## WRu3N4 (P3m1)
PBEsol results
C33: 554.3 GPa
C44: 51.96 GPa
νH: 0.372
polycrystalline P-wave velocity: 6.062 km s⁻¹
transverse wave speed cT in a polycrystalline solid: 2.732 km s⁻¹
θD^el: 414.2 K

## Zr3W3Ge2Si (P-62m)
HSE06 results
C33: 258.6 GPa
C44: 118.1 GPa
νH: 0.300
polycrystalline P-wave velocity: 5.343 km s⁻¹
transverse wave speed cT in a polycrystalline solid: 2.857 km s⁻¹
θD^el: 369.3 K

## BeCd2HgTe4 (I-42m)
GAM results
C33: 46.69 GPa
C44: 21.01 GPa
ω_max(Γ) of the simulation cell: 388.8 1/cm
ΔE_mix vs. I-42m BeCd3Te4 and I-42m BeHg3Te4: -0.514 meV atom⁻¹
νH: 0.289
polycrystalline P-wave velocity: 3.060 km s⁻¹

## Al2NP (R3m)
HSE06 results
C33: 302.9 GPa
C44: 52.20 GPa
νH: 0.275
empirical Vickers hardness estimate: 9.902 GPa
polycrystalline P-wave velocity: 8.774 km s⁻¹
transverse wave speed cT in a polycrystalline solid: 4.891 km s⁻¹

## Pt2ZnCu5 (I4/mmm)
PBEsol results
C33: 255.7 GPa
C44: 105.5 GPa
νH: 0.327
polycrystalline P-wave velocity: 4.790 km s⁻¹
transverse wave speed cT in a polycrystalline solid: 2.426 km s⁻¹
θD^el: 348.8 K

## Hf3CN2 (I4/mmm)
PBEsol results
C33: 558.6 GPa
C44: 163.3 GPa
direction-averaged ωp: 6.809 eV
in-plane Drude plasma frequency: 7.521 eV
Drude plasma frequency for light polarized along c: 5.098 eV
directionally averaged resistivity–mean free path product: 10.14 10⁻¹⁶ Ω m²

## CaPb4Se5 (I4/m)
PBEsol results
C33: 134.9 GPa
C44: 17.29 GPa
ω_max(Γ) of the simulation cell: 175.4 1/cm
νH: 0.268
polycrystalline P-wave velocity: 3.505 km s⁻¹
transverse wave speed cT in a polycrystalline solid: 1.973 km s⁻¹

## HfPd5Zn (P4/mmm)
PBEsol results
C33: 197.2 GPa
C44: 81.70 GPa
νH: 0.332
polycrystalline P-wave velocity: 4.587 km s⁻¹
transverse wave speed cT in a polycrystalline solid: 2.299 km s⁻¹
θD^el: 306.4 K

## Mg2NbPd3 (P4/mmm)
optB86b-vdW results
C33: 157.8 GPa
C44: 82.73 GPa
νH: 0.303
polycrystalline P-wave velocity: 5.059 km s⁻¹
transverse wave speed cT in a polycrystalline solid: 2.691 km s⁻¹
θD^el: 356.8 K

## Ta2PtAl3 (R-3m)
PBEsol results
C33: 399.0 GPa
C44: 123.7 GPa
νH: 0.237
polycrystalline P-wave velocity: 5.547 km s⁻¹
transverse wave speed cT in a polycrystalline solid: 3.258 km s⁻¹
θD^el: 433.1 K

## PtPd2NiGe2 (P-4m2)
PBEsol results
C33: 331.3 GPa
C44: 33.32 GPa
direction-averaged ωp: 2.898 eV
in-plane Drude plasma frequency: 3.047 eV
Drude plasma frequency for light polarized along c: 2.574 eV
directionally averaged resistivity–mean free path product: 32.54 10⁻¹⁶ Ω m²

## Cr8Al3B (P422)
PBEsol results
C33: 343.1 GPa
C44: 107.5 GPa
νH: 0.333
polycrystalline P-wave velocity: 7.003 km s⁻¹
transverse wave speed cT in a polycrystalline solid: 3.503 km s⁻¹
θD^el: 514.5 K